First-principles data

the reaction 3/2 Zn(C2H5)2(g) + RuOF4(g) → Ru(s) + 3/2 ZnF2(g) + 1/2 CF2O(g) + 5/2 C2H6(g) + 1/2 CO(g) / RPBE//rev-vdW-DF2 (remark: this method missed its lab check, putting depositions too far uphill) / ΔE_elec of reaction -5.09 eV / Gibbs free energy of reaction at 200 °C and 1 bar partial pressure of each gas -6.59 eV / Gibbs free energy of reaction at 300 °C and 1 bar partial pressure of each gas -6.89 eV / Gibbs free energy of reaction at 400 °C and 1 bar partial pressure of each gas -7.19 eV
reaction Ir(EtCp)(chd)(g) + 69/2 H2O2(g) → Ir(s) + 13 CO2(g) + 43 H2O(g), chd: 1,3-cyclohexadiene / rev-vdW-DF2 (remark: this method missed its lab check, putting depositions too far uphill) / ΔE_elec of reaction -107.11 eV / Gibbs free energy of reaction at 200 °C and 1 bar partial pressure of each gas -121.17 eV / Gibbs free energy of reaction at 300 °C and 1 bar partial pressure of each gas -123.94 eV / Gibbs free energy of reaction at 400 °C and 1 bar partial pressure of each gas -126.64 eV
reaction 15 CoSi2(s) + Co(EtCp)2(g) → 16 CoSi(s) + 14 SiC(s) + 9 H2(g) / r²SCAN+rVV10//rev-vdW-DF2 (remark: this method missed its lab check, putting depositions too far uphill) / ΔE_elec of reaction -6.33 eV / Gibbs free energy of reaction at 200 °C and 1 bar partial pressure of each gas -11.62 eV / Gibbs free energy of reaction at 300 °C and 1 bar partial pressure of each gas -12.33 eV / Gibbs free energy of reaction at 400 °C and 1 bar partial pressure of each gas -13.03 eV
reaction MoCl4(g) + CH3OH(g) → Mo(s) + CO(g) + 4 HCl(g) / rev-vdW-DF2 (remark: this method missed its lab check, putting depositions too far uphill) / ΔE_elec of reaction 2.04 eV / Gibbs free energy of reaction at 200 °C and 1 bar partial pressure of each gas -0.15 eV / Gibbs free energy of reaction at 300 °C and 1 bar partial pressure of each gas -0.52 eV / Gibbs free energy of reaction at 400 °C and 1 bar partial pressure of each gas -0.89 eV
reaction Ni(acac)2(g) + 2 SiH4(g) → NiSi2(s) + 3 C2H2(g) + 4 CO(g) + 8 H2(g), acac: acetylacetonate / rev-vdW-DF2 (remark: this method missed its lab check, putting depositions too far uphill) / ΔE_elec of reaction 11.93 eV / Gibbs free energy of reaction at 200 °C and 1 bar partial pressure of each gas 2.42 eV / Gibbs free energy of reaction at 300 °C and 1 bar partial pressure of each gas 0.76 eV / Gibbs free energy of reaction at 400 °C and 1 bar partial pressure of each gas -0.92 eV
reaction 3 Rh(CH2CHCH2)3(g) + 4/3 Si3H8(g) → Rh3Si4(s) + 9 CH3CHCH2(g) + 5/6 H2(g) / rev-vdW-DF2 (remark: this method missed its lab check, putting depositions too far uphill) / ΔE_elec of reaction -11.69 eV / Gibbs free energy of reaction at 200 °C and 1 bar partial pressure of each gas -15.53 eV / Gibbs free energy of reaction at 300 °C and 1 bar partial pressure of each gas -16.41 eV / Gibbs free energy of reaction at 400 °C and 1 bar partial pressure of each gas -17.27 eV
the reaction MoCl5(g) + 2 SiHCl3(g) + 9/2 H2(g) → MoSi2(s) + 11 HCl(g) / RPBE//rev-vdW-DF2 (remark: this method missed its lab check, putting depositions too far uphill) / ΔE_elec of reaction 3.37 eV / Gibbs free energy of reaction at 200 °C and 1 bar partial pressure of each gas 1.08 eV / Gibbs free energy of reaction at 300 °C and 1 bar partial pressure of each gas 0.61 eV / Gibbs free energy of reaction at 400 °C and 1 bar partial pressure of each gas 0.14 eV
reaction Co(acac)2(g) + 2 SiH2I2(g) → CoSi2(s) + 2 CH3CCH(g) + 2 HCHO(g) + 2 CO(g) + H2(g) + 4 HI(g), acac: acetylacetonate / r²SCAN+rVV10//rev-vdW-DF2 (remark: this method missed its lab check, putting depositions too far uphill) / ΔE_elec of reaction 10.79 eV / Gibbs free energy of reaction at 200 °C and 1 bar partial pressure of each gas 4.23 eV / Gibbs free energy of reaction at 300 °C and 1 bar partial pressure of each gas 3.05 eV / Gibbs free energy of reaction at 400 °C and 1 bar partial pressure of each gas 1.87 eV
reaction Nb(N(CH3)2)5(g) + 2 SiH3N(CH3)2(g) → NbSi2(s) + 7 CH3NCH2(g) + 13/2 H2(g) / rev-vdW-DF2 (remark: this method missed its lab check, putting depositions too far uphill) / ΔE_elec of reaction 7.50 eV / Gibbs free energy of reaction at 200 °C and 1 bar partial pressure of each gas -0.82 eV / Gibbs free energy of reaction at 300 °C and 1 bar partial pressure of each gas -2.28 eV / Gibbs free energy of reaction at 400 °C and 1 bar partial pressure of each gas -3.74 eV
the reaction Rh(acac)(CO)2(g) + 1/2 [AlCl3]2(g) + 2 H2(g) → RhAl(s) + CH3CCC(CH3)O(g) + 2 CO(g) + 3 HCl(g) + H2O(g), acac: acetylacetonate / rev-vdW-DF2 (remark: this method missed its lab check, putting depositions too far uphill) / ΔE_elec of reaction 4.73 eV / Gibbs free energy of reaction at 200 °C and 1 bar partial pressure of each gas 1.88 eV / Gibbs free energy of reaction at 300 °C and 1 bar partial pressure of each gas 1.31 eV / Gibbs free energy of reaction at 400 °C and 1 bar partial pressure of each gas 0.75 eV
reaction Rh(C2H4)2Cp(g) + 5/2 CH3CH(CH3)OH(g) → Rh(s) + 5/2 CH3C(CH3)O(g) + 9/2 C2H4(g) / optB88-vdW//rev-vdW-DF2 (remark: this method missed its lab check, putting depositions too far uphill) / ΔE_elec of reaction 1.79 eV / Gibbs free energy of reaction at 200 °C and 1 bar partial pressure of each gas -1.50 eV / Gibbs free energy of reaction at 300 °C and 1 bar partial pressure of each gas -2.11 eV / Gibbs free energy of reaction at 400 °C and 1 bar partial pressure of each gas -2.71 eV
overall reaction TiF4(g) + 12 SiH2Cl2(g) = TiSi2(s) + 8 SiHCl3(g) + 2 SiF2(g) + 8 H2(g) / optB88-vdW//rev-vdW-DF2 (remark: this method missed its lab check, putting depositions too far uphill) / ΔE_elec of reaction 1.68 eV / Gibbs free energy of reaction at 200 °C and 1 bar partial pressure of each gas -0.95 eV / Gibbs free energy of reaction at 300 °C and 1 bar partial pressure of each gas -1.41 eV / Gibbs free energy of reaction at 400 °C and 1 bar partial pressure of each gas -1.89 eV
reaction 6 Pt(CH3)2(cod)(g) + 5 SiHCl3(g) → Pt6Si5(s) + 6 CH2CHCCH(g) + 12 C2H2(g) + 7 H2(g) + 12 CH3(g) + 15 HCl(g), cod: 1,5-cyclooctadiene / r²SCAN+rVV10//rev-vdW-DF2 (remark: this method missed its lab check, putting depositions too far uphill) / ΔE_elec of reaction 70.68 eV / Gibbs free energy of reaction at 200 °C and 1 bar partial pressure of each gas 33.42 eV / Gibbs free energy of reaction at 300 °C and 1 bar partial pressure of each gas 26.85 eV / Gibbs free energy of reaction at 400 °C and 1 bar partial pressure of each gas 20.24 eV
reaction IrH(PF3)4(g) + 1/2 Si2Cl6(g) + H2(g) → IrSi(s) + 4 PF3(g) + 3 HCl(g) / optB88-vdW//rev-vdW-DF2 (remark: this method missed its lab check, putting depositions too far uphill) / ΔE_elec of reaction 3.04 eV / Gibbs free energy of reaction at 200 °C and 1 bar partial pressure of each gas -0.59 eV / Gibbs free energy of reaction at 300 °C and 1 bar partial pressure of each gas -1.28 eV / Gibbs free energy of reaction at 400 °C and 1 bar partial pressure of each gas -1.96 eV
reaction Mo3Si(s) + MoO2Cl2(g) → MoCl2(s) + SiO2(s) + 3 Mo(s) / r²SCAN+rVV10//rev-vdW-DF2 (remark: this method missed its lab check, putting depositions too far uphill) / ΔE_elec of reaction -4.18 eV / Gibbs free energy of reaction at 200 °C and 1 bar partial pressure of each gas -2.96 eV / Gibbs free energy of reaction at 300 °C and 1 bar partial pressure of each gas -2.73 eV / Gibbs free energy of reaction at 400 °C and 1 bar partial pressure of each gas -2.50 eV
the reaction TaF5(g) + 39/4 SiH2Cl2(g) → TaSi2(s) + 5/4 SiF4(g) + 13/2 SiHCl3(g) + 13/2 H2(g) / RPBE//rev-vdW-DF2 (remark: this method missed its lab check, putting depositions too far uphill) / ΔE_elec of reaction -1.91 eV / Gibbs free energy of reaction at 200 °C and 1 bar partial pressure of each gas -3.23 eV / Gibbs free energy of reaction at 300 °C and 1 bar partial pressure of each gas -3.45 eV / Gibbs free energy of reaction at 400 °C and 1 bar partial pressure of each gas -3.69 eV
the reaction Sc(Me-amd)3(g) + 3 Al(CH3CH(CH2)CH3)3(g) → Al3Sc(s) + 9/2 CH3CH(CH3)CH3(g) + 9/2 CH3C(CH2)CH3(g) + 3 CH3CHNCH3(g) + 3 HCN(g) + 3/2 H2(g), Me-amd: N,N'-dimethylacetamidinate / rev-vdW-DF2 (remark: this method missed its lab check, putting depositions too far uphill) / ΔE_elec of reaction 8.06 eV / Gibbs free energy of reaction at 200 °C and 1 bar partial pressure of each gas -1.74 eV / Gibbs free energy of reaction at 300 °C and 1 bar partial pressure of each gas -3.57 eV / Gibbs free energy of reaction at 400 °C and 1 bar partial pressure of each gas -5.39 eV
reaction 4/3 CoAl(s) + CoCp(CO)2(g) → 2/3 Al2O3(s) + 7/3 Co(s) + 23/4 C(s) + 5/4 CH4(g) / r²SCAN+rVV10//rev-vdW-DF2 (remark: this method missed its lab check, putting depositions too far uphill) / ΔE_elec of reaction -9.39 eV / Gibbs free energy of reaction at 200 °C and 1 bar partial pressure of each gas -8.90 eV / Gibbs free energy of reaction at 300 °C and 1 bar partial pressure of each gas -8.80 eV / Gibbs free energy of reaction at 400 °C and 1 bar partial pressure of each gas -8.69 eV